Computed values

Hf2TaTiO8 (P-4m2, tetragonal) was studied in GGA-PBE, where its max. atomic spin moment m_s equals 0.553 μ_B. Sr2Eu2Zn3Si5 (P-6m2, hexagonal) was studied in PBE+U, where its max. atomic spin moment m_s equals 6.730 μ_B. Within r²SCAN, MnNiSnO4 (Imma, orthorhombic) is found to have a max. atomic spin moment m_s of 4.450 μ_B. CoZn2V2O8 (C2/c) was studied in r²SCAN, where its max. atomic spin moment m_s equals 2.650 μ_B.